Compound	Space group	Case	Theory	Remark	Result
Rh	Fm-3m	Ti on Rh's site at the 1/2⟨110⟩ 60° dislocation, Burgers vector 1/2⟨110⟩, line along ⟨110⟩, glide plane (111), one defect per 8.0 Å of line	r2SCAN on PBEsol geometries	this method missed its lab check in other metals	binding energy to the dislocation (positive if they attract) 0.29 eV
Mo(110) with half a monolayer of O adsorbed at three-fold hollows in a (2×1) pattern	-	surface Mo atom (bonded to 2 O and 10 Mo, and to O of the adsorbate; 1.1 Å below the adsorbate-free surface's top heavy atom; one of 2 alike) beside intact adsorbed MoO2Cl2, coverage 0.89 per nm²	RPBE ΔSCF on r2SCAN+rVV10 geometries	its lab check passed, but had no case like this; partly dissociated, with a bond stretched by over 18%	core-level Mo 3d5/2 binding energy (from the Fermi level, calibrated to one measured line) 228.33 eV; core-level Mo 3d5/2 binding-energy shift (relative to the substrate's own line) 0.43 eV
non-crystalline InGaZnO4 formed by cooling at 270 kelvin per picosecond	-	Ga atom (bonded to 4 O at 1.83 to 1.92 Å), defect-free, quenched sample 1	HSE06 on r2SCAN geometries	such values missed their lab check; a learned potential made the glass	quadrupole coupling C_Q of ⁷¹Ga 10.8 MHz
tetragonal CuAl2	I4/mcm, no. 140	(301)-oriented surface, outer planes as cut: Cu/Al/Al/Cu at depths of 0.0/0.4/0.5/0.9 Å, axes: 6.0 × 6.0 × 4.9 Å	optB88-vdW//rev-vdW-DF2	not checked against measurements	surface energy (at mid-range chemical potentials) 1.40 J/m2
otherwise H-covered Si0.5Ge0.5(001)-2×1, strained to the lattice of Si (−2.0%)	-	reaction SiHCl3(g) → SiHCl2* + Cl* (dissociative adsorption) at the two atoms of one dimer (bare Si and bare Si), 2.36 nm² cell	r2SCAN+rVV10	one random arrangement of the alloy	zero-point correction to the activation barrier (from the adsorbed state) -0.01 eV; zero-point correction to the transition-state energy (relative to the separated reactants) 0.00 eV; zero-point correction to the adsorption energy before reaction 0.01 eV; zero-point correction to the reaction energy (from the separated reactants to the product) 0.03 eV
amorphous 5:1:3 indium-gallium-zinc oxide	-	In atom (bonded to 6 O at 2.10 to 2.31 Å), defect-free, quenched sample 2	r2SCAN with semicore states	such values missed their lab check, which had only other elements; a learned potential made the glass	quadrupole coupling C_Q of ¹¹⁵In -105 MHz
methylated amorphous SiO2 with 2.8 Si-CH3/nm² and 1.4 OH/nm² (model of SiOCH)	-	reaction OH* + toluidine → C7H8N* + H2O (toluidine = p-toluidine), 1.45 nm² cell	HSE06-D3(BJ)//r2SCAN+rVV10	not checked against measurements; one patch of a glass that a learned potential made; the slab may have a lower form	reaction energy (from the separated reactants to the adsorbed products) -0.29 eV; reaction energy (from the separated reactants to the separated products) 0.03 eV; desorption energy of the gaseous product 0.32 eV
β-Si3N4(0001) (NH2: 6.0 nm⁻², NH: 6.0 nm⁻²)	-	band of the bend of NH bonded to two Si (the 3rd highest in wavenumber of 4 such; one mode per cell) at the reacting site after the step N-H* + Si(nPr)Cl3 → N-Si(nPr)Cl2* + HCl, 1.5 nm² cell	r2SCAN+rVV10	not checked against measurements; the product may have lower forms	infrared intensity (per cell, field normal to the surface) 6.0 km/mol
initially unmodified, bare monoclinic HfO2(-111) in which 5.3 O per square nanometre have each given way to 2 Br	-	1.31 nm² cell	r2SCAN+rVV10	a rebuilt layer, which a real surface needn't reach; from a provisional projection	mean ICOHP of the intact back bonds to O before the modification (lifted surface Hf bonded to 4 Br of the added atoms) -4.29 eV; mean ICOHP of the intact back bonds to O after the modification (lifted surface Hf bonded to 4 Br of the added atoms) -7.50 eV
gas-phase dissociative ionization e⁻ + Ru(NMe2) → Ru + NMe2⁺ + 2 e⁻	-	-	ωB97M-V//ωB97X-D3(BJ)	not checked against measurements; an atom's spin-orbit lowering may be too small; a ground state's spin is unsure; the ion is taken intact, though it has a lower isomer	thermochemical threshold energy at 0 K 11.15 eV
C2H2 adsorbed on Si-terminated C49-TiSi2(021) (axes a < c < b)	-	-	detailed balance with unit sticking on rev-vdW-DF2	this method missed its lab check on binding energies	log10 of the desorption rate constant in s⁻¹ (200 °C) -7.8; log10 of the desorption rate constant in s⁻¹ (300 °C) -3.4; log10 of the desorption rate constant in s⁻¹ (400 °C) -0.4
gaseous Ga(OiPr)	-	name: isopropoxogallium	CCSD(T)//ωB97X-D3(BJ)	not checked against measurements	vertical ionization energy 9.22 eV; adiabatic ionization energy 8.97 eV
gas-phase reaction BMeCl2 → BMeCl + Cl	-	-	a collision-limit estimate on r2SCAN-D4//PBE0-D3(BJ)	not checked against measurements	log10 of an upper bound on the high-pressure rate constant in s⁻¹ (200 °C) -37.0; log10 of an upper bound on the high-pressure rate constant in s⁻¹ (300 °C) -27.5; log10 of an upper bound on the high-pressure rate constant in s⁻¹ (400 °C) -20.8
polar o-ZrO2 with 3.12% of the cations replaced by Ca and 1.56% of the O sites left vacant as compensation	-	(001) film at -3% biaxial strain, one quasi-random Zr31CaO63 cell, uniform polarization reversal with the polar and spacer layers swapping roles	r2SCAN+rVV10	-	mean travel of the anions relative to the cations 0.579 Å; effective charge of an anion over its travel -2.08 e
loss of one Br atom from adsorbed Al(CH3)3Br to the surface, forming Al(CH3)3* and Br*, on Al-terminated Al3Ta(110)	-	-	optB88-vdW//rev-vdW-DF2	the same calculation in rev-vdW-DF2 missed its lab check; only an estimate, as no saddle converged	activation barrier from the adsorbed reactant 0.29 eV
interface-adjacent O vacancy in the SiO2/4H-SiC(1-100) heterostructure	-	5.5 Å into the amorphous SiO2 from interface 2, at a site bonded to 2 Si	DFT-HSE06	one site in one model; this method missed its lab check	effective correlation energy U (charge +1) -1.16 eV
gaseous Se(OMe)2⁻	-	doublet, anion of: dimethoxoselenium	ωB97X-D3(BJ)	-	Hirshfeld charge on the Se atom -0.11 e; Hirshfeld charge on each methoxo ligand -0.45 e; Hirshfeld spin population on the Se atom 0.69; Hirshfeld spin population on each methoxo ligand 0.16
orthorhombic La5Ni6In11	Cmmm, no. 65	axes c < a < b	DFT-r2SCAN	-	lattice constant a 14.713 Å; lattice constant b 14.737 Å; lattice constant c 4.460 Å
hydroxylated wurtzite ZnO(0001), with 5.6 bridging OH per nm²	-	surface O atom (bonded to 3 Zn, and to Ga of the adsorbate; level with the adsorbate-free surface's top heavy atom) beside the adsorbed product of the step O-H* + GaMe3 → O-GaMe2* + CH4, coverage 0.92 per nm²	HSE06 ΔSCF on r2SCAN+rVV10 geometries	its lab check passed, but had no case like this; the slab has an unscreened polarization field; the slab's own field lowers the top's lines by roughly 0.2 eV against the substrate's; the product may have lower forms	core-level O 1s binding energy (from the vacuum level of the adsorbate-free surface, calibrated to one measured line) 532.44 eV; core-level O 1s binding-energy shift (relative to the substrate's own line) -0.67 eV
hydroxylated monoclinic ZrO2 (-111) surface with a bridging OH density of 4.5 nm⁻²	-	reaction O-H* + Hf(NMe2)4 → O-Hf(NMe2)3* + HNMe2 (Hf(NMe2)4 = tetrakis(dimethylamido)hafnium) at a full inhibitor layer of trimethoxy(propyl)silane (bound by Si(nPr)(OMe)3 + H* → SiC5H13O2* + CH4O; 2.3 per nm²), 1.33 nm² cell, gas at 10 Pa	transition-state theory on r2SCAN+rVV10	not checked against measurements; from a constrained structure, not a true saddle; the final products' energy is unknown; with estimated vibrations	log10 of the net rate per site in s⁻¹, ignoring competing reactions (150 °C) -44.7; log10 of the net rate per site in s⁻¹, ignoring competing reactions (250 °C) -37.8; log10 of the net rate per site in s⁻¹, ignoring competing reactions (350 °C) -33.0
reaction Ru(PhEt)(chd)* → Ru(cyclo[CH2CHCHCHCHCH])(PhEt)* + H* on Ru(10-15)	-	PhEt: ethylbenzene, chd: 1,3-cyclohexadiene	r2SCAN+rVV10//rev-vdW-DF2	the same calculation in rev-vdW-DF2 missed its lab check	energy of the transition state relative to the gas-phase reactant -5.90 eV
3C-SiC	-	Cu_{Si}, in its lowest form at each charge	DD-r2SCAN	the spin is unsure; not checked against measurements	relaxation volume (charge +1, Fermi level at the valence band top) 2.8 Å³; relaxation volume (charge +1, Fermi level at the conduction band bottom) 2.5 Å³; slope of the formation energy with tensile biaxial strain in the (001) plane (charge +1, Fermi level at the valence band top) -55 meV/%; slope of the formation energy with tensile strain under uniaxial stress along [110] (charge +1, Fermi level at the valence band top, minimum over orientations) -52 meV/%; slope of the formation energy with tensile strain under uniaxial stress along [110] (charge +1, Fermi level at the valence band top, maximum over orientations) -6 meV/%
a-Al2O3 with a surface OH coverage of 7.2 per nm²	-	reaction Mo(MeCp)(CO)2(NO) → Mo(MeCp)(CO)(NO)* + CO (Mo(MeCp)(CO)2(NO) = dicarbonyl(methylcyclopentadienyl)(nitrosyl)molybdenum), 1.11 nm² cell, gas at 10 Pa	transition-state theory on r2SCAN+rVV10	not checked against measurements; one patch of a glass that a learned potential made; the slab has a lower form	Arrhenius activation energy of desorption of the gaseous product (250 °C) 0.13 eV; log10 of the prefactor of desorption of the gaseous product in s⁻¹ (250 °C) 13.8; log10 of the rate constant of desorption of the gaseous product in s⁻¹ (250 °C) 12.6
Σ51 (117)[1-10] symmetric tilt grain boundary in diamond-cubic C	-	-	DFT-PBEsol	from thin grains and few k-points, so it can be tenths of an eV off; a lower structure may exist; the cell has a built-in field	calculated band gap 3.76 eV
Ga_W in free-standing monolayer 2H-WS2	-	-	rev-vdW-DF2	such values missed their lab check	transition level above valence band (+1/0) -0.04 eV; transition level below conduction band (+1/0) 1.90 eV; transition level relative to the vacuum level (+1/0) -5.97 eV; transition level above valence band (0/-1) 1.03 eV; transition level below conduction band (0/-1) 0.83 eV; transition level relative to the vacuum level (0/-1) -4.89 eV
an O vacancy near the interface of amorphous SiO2 on amorphous InGaZnO4	-	0.8 Å into the amorphous InGaZnO4 from interface 1, at a site bonded to 1 Ga + 1 In + 1 Si	DFT-HSE06	one site in one model; one charge is only metastable; the glass itself may hold the carrier; a lower structure may be missing; this method missed its lab check	transition level above valence band of amorphous InGaZnO4 (+2/0) 3.19 eV; transition level below conduction band of amorphous InGaZnO4 (+2/0) -0.57 eV; transition level above valence band of amorphous SiO2 (+2/0) 3.57 eV; transition level below conduction band of amorphous SiO2 (+2/0) 3.90 eV
a-Ta2O5 with a surface OH coverage of 4.7 per nm²	-	aniline adsorbed, 1.27 nm² cell	rev-vdW-DF2//r2SCAN+rVV10	not checked against measurements; one patch of a glass that a learned potential made; the slab has a lower form	molecular adsorption energy (negative if bound) -1.35 eV
gaseous Mo(PhEt)(CO)3	-	name: tricarbonyl(ethylbenzene)molybdenum	binary-encounter-Bethe (BEB) theory on Hartree-Fock orbitals with an ωB97M-V threshold	not checked against measurements; Hartree-Fock's electronic state may differ from DFT's	electron-impact ionization rate coefficient (Maxwellian electrons, kT = 2 eV) 1.8e-15 m³/s; electron-impact ionization rate coefficient (Maxwellian electrons, kT = 3 eV) 9.4e-15 m³/s; electron-impact ionization rate coefficient (Maxwellian electrons, kT = 5 eV) 4.6e-14 m³/s; electron-impact ionization rate coefficient (Maxwellian electrons, kT = 10 eV) 2.1e-13 m³/s
aqueous cleavage of the Hf-O bond of Hf(OH)3-OZr(OH)3 (a cluster model of doped or mixed HfO2) by HF with H3O⁺	-	3 further explicit waters, etchant at 1 mol/L, its parts already together, a path on which the metal first binds the new group	r2SCAN-D4/SMD//B3LYP-D4	this method missed its lab check; the change with temperature is unreliable; another path, with a much lower barrier, may be taken instead; the metal has fewer neighbors than in many solids, so may react far more easily than its film; the metal may hold too few waters; ωB97M-V's barriers on metals are below measured ones; forms with a further bridge, which can be much lower, were left out	log10 of the Eyring rate per bond in s⁻¹ (80 °C, 1 mol/L of preassociated etchant) 3.3
Al(CH3CH(CH2)CH3)2(acac)* → Al(CH3CH(CH2)CH3)(acac)* + CH3CH(CH2)CH3* on the Al/Co-terminated CoAl(110) surface	-	acac: acetylacetonate	harmonic transition-state theory on optB88-vdW//rev-vdW-DF2	the same calculation in rev-vdW-DF2 missed its lab check on barriers; the program warned about an electronic state; an earlier saddle may be higher	log10 of the forward rate constant in s⁻¹ (200 °C) 4.2; log10 of the forward rate constant in s⁻¹ (300 °C) 5.7; log10 of the forward rate constant in s⁻¹ (400 °C) 6.8; log10 of the backward rate constant in s⁻¹ (300 °C, per site at unit coverages) -0.4; log10 of the reaction probability per collision from the gas (300 °C) 0.0
clean TiN(100) surface	-	trimethoxy(propyl)silane adsorbed, 1.16 nm² cell	transition-state theory on r2SCAN+rVV10	not checked against measurements; crowded by its periodic images	Arrhenius activation energy of molecular desorption (250 °C) 2.23 eV; log10 of the prefactor of molecular desorption in s⁻¹ (250 °C) 22.5; log10 of the rate constant of molecular desorption in s⁻¹ (150 °C) -4.1; log10 of the rate constant of molecular desorption in s⁻¹ (250 °C) 1.0; log10 of the rate constant of molecular desorption in s⁻¹ (350 °C) 4.4; log10 of the rate constant of molecular desorption in s⁻¹ (450 °C) 6.9
amorphous In-Ga mixed oxide with a molar In-to-Ga ratio of 3:1	-	Ga atom (bonded to 4 O at 1.83 to 1.90 Å), defect-free, quenched sample 1	LAK on r2SCAN geometries	such values missed their lab check; a learned potential made the glass	quadrupole coupling C_Q of ⁷¹Ga 35.2 MHz